PW91 predicts that PtHf (Pm$\bar{3}$m) (lattice parameters set to HfRu values) has a DOS within ~0.2 eV of E$_F$ of 0.779 states/eV per atom and a mean magnitude of the group velocity on the Fermi surface of 6.494 10⁵ m/s.
DFT (LDA) gives Ti$_3$LiO$_4$ (Cmmm) (P = 20 GPa) a DOS within ~0.2 eV of E$_F$ of 0.385 states/eV per atom.